Q: What does hybrid DFT (HSE06) give for H at an interstitial site in zinc-blende gallium arsenide in #216 (charge 0, spin 1/2, about C3v symmetry, nucleus: As with 4 Ga at 2.44 to 2.45 Å, 8.54 Å from the atom with the most spin, mean of 3 alike) (remark: this charge is never the stable one; the isotropic part lacks core polarization; in a test radical the isotropic part was over 25% off the all-electron value)?
A: The A_iso(⁷⁵As) is 44.2 MHz and the axial hyperfine interaction parameter b for ⁷⁵As (where A∥ = a + 2b) is 2.85 MHz.

Q: What does r2SCAN on HSE06 geometries give for As on Si's site next to interstitial F in alpha-quartz SiO2 in P3221 (charge +1, spin 1/2, about C1 symmetry, nucleus: As with 4 O at 1.68 to 1.69 Å, part of the defect, 2.35 Å from the atom with the most spin) (remark: the isotropic part lacks core polarization; in a test radical the isotropic part was over 25% off the all-electron value)?
A: The A_iso(⁷⁵As) is -10.6 MHz and the axial hyperfine interaction parameter b for ⁷⁵As (where A∥ = a + 2b) is -0.92 MHz.